Compound	Case	Functional	Remark	Minimum He ion energy to give the threshold recoil [eV]	Minimum Ne ion energy to give the threshold recoil [eV]	Minimum Ar ion energy to give the threshold recoil [eV]	Minimum Kr ion energy to give the threshold recoil [eV]	Minimum Xe ion energy to give the threshold recoil [eV]	Minimum electron energy to give the threshold recoil [keV]
(111)-oriented Si slab with each top Si atom singly terminated by H	recoil ejection of H from the surface, H on top of the slab with 1 H-Si bond to the surface, kicked 25° off the outward normal along a random unobstructed azimuth, 1.15 nm² lateral cell, 0 K	r2SCAN molecular dynamics	this method missed its lab check on differences between elements' cohesive energies; from the kinematics of one elastic head-on hit from behind, so not a sputtering threshold	5.73	20.3	38.4	78.5	122	1.69
(111) surface of copper, initially bare, with 27.3 hydrogen atoms added per square nanometer	recoil ejection of H from the surface, H recoil perpendicular to and away from the surface, outermost site, 3 H–Cu surface bonds, cell area 0.66 nm², 0 K	r2SCAN molecular dynamics	this method missed its lab check on differences between elements' cohesive energies; may be off, as the trajectory didn't conserve energy well; from the kinematics of one elastic head-on hit from behind, so not a sputtering threshold	4.14	14.7	27.7	56.6	88.0	1.22
reconstructed clean β-Ga2O3(010)	recoil ejection of Ga from the surface, θ = 50° from the outward normal, φ random over open azimuths, Ga with 4 Ga-O surface bonds sitting 0.29 Å beneath the highest atom, 1.37 nm² cell, T = 0 K	r2SCAN molecular dynamics	not checked against measurements; it probably has to squeeze past another atom; a weaker kick sends it skimming sideways, and might free it in the end; from the kinematics of one elastic head-on hit from behind, so not a sputtering threshold	98.6	29.1	21.9	20.4	22.3	448